PBEsol gives an ordered alloy with Te on 1 of 8 As sites in GaAs [F-43m] (neutral Ga8As7Te cell of symmetry F-43m, in tension along [111], other stresses relaxed) a true axial stress σt under 1% tensile strain of 0.47 GPa, a true axial stress σt under 2.5% tensile strain of 1.77 GPa, a true axial stress σt under 5% tensile strain of 3.96 GPa, a true axial stress σt under 7.5% tensile strain of 6.10 GPa, a true axial stress σt under 10% tensile strain of 7.95 GPa and a true axial stress σt under 12.5% tensile strain of 9.33 GPa. HSE06 on r²SCAN geometries predicts that a Zn atom (bonded to 5 O; to 4 O without the defect; 3.71 Å from the defect) at an O vacancy (charge 0; the missing O was bonded to 1 In and 3 Zn; nearest metals In at 2.1 Å, Zn at 2.2 Å, Zn at 2.5 Å, Zn at 2.7 Å and Zn at 3.1 Å) in amorphous In-Zn oxide (In:Zn = 1:5) (remark: such values missed their lab check; a learned potential made the glass; it may ionize in a larger cell) has a ⁶⁷Zn quadrupole coupling constant (C_Q) of -25.5 MHz. r²SCAN+rVV10//rev-vdW-DF2 predicts that the decomposition of chemisorbed or physisorbed SiCl2CH2CHCH2 to surface-bound SiClCH2CHCH2 and Cl on Co/Si-terminated CoSi2(110) (remark: not checked against measurements; the surface itself rearranges) has a ΔEr (each adsorbed species calculated separately) of 0.03 eV. RPBE//r²SCAN+rVV10 predicts that the reaction O-H* + BMe3 → O-BMe2* + CH4 (first ligand exchange) on hydroxylated α-Al2O3(0001), with 15.3 bridging OH per nm² (1.37 nm² cell) (remark: r2SCAN+rVV10 missed its lab check on barriers) has an activation energy from the adsorbed state of 1.78 eV, a ΔETS (vs. separated reactants) of 2.10 eV, a backward activation energy from the adsorbed product complex of 2.60 eV and an overall ΔE‡ including the desorption step (greatest rise from any state to any that follows it) of 2.10 eV. HSE06 predicts that Tb-doped monoclinic HfO2 (P21/c) with Tb on 6.25% of cation sites and charge-compensating vacancies on 1.56% of O sites (zero stress, one Hf30Tb2O63 special quasirandom structure (SQS)) (remark: not checked against measurements) has a tr(ε∞)/3 of 4.21. r²SCAN+rVV10 gives the etch step (*Ge)2(*GeH)SiF + HF(g) + H2O(g) → (*Ge)(*GeH)SiF2 + *GeH + H2O(g) (HF breaking the Si-Ge back bond, with H2O as the proton's relay) on H-terminated Si0.5Ge0.5(100)-(2×1) with one H per dimer atom (reacting Si: initial d(Si-F) = 1.61 Å, d(Si-Ge) = 2.38, 2.39, 2.45 Å, 2.39 Å bond broken, 1.22 nm² supercell) (remark: one random arrangement of the alloy) a change in supercell dipole along the outward surface normal, from the pre-reaction surface to the post-reaction surface free of gaseous products of -0.09 e Å. r²SCAN-D4//ωB97X-D3(BJ) gives the gas-phase reaction MoOF4 + SiH(NH2)3 → MoH(OSi(NH2)3)F4 (second reactant: a molecular model of a hydride on nitride; surface modeled: silicon nitride) (remark: not checked against measurements; the new group bends back onto the metal, which a surface may not allow) an enthalpy change from reactants to products at 298 K of -42.2 kJ/mol. RPBE//rev-vdW-DF2 gives SiH4 adsorbed on Si-terminated TaSi2(10-12) precovered with 7.9 Br per nm² (slab cell with a surface area of 1.53 nm²) (remark: the same calculation in rev-vdW-DF2 missed its lab check on clean surfaces; the surface itself rearranges; it may split as it lands; the layer has a lower arrangement that the search missed; may include a further rebuilding of the surface) an adsorption energy E_ads (negative = bound) of 0.11 eV.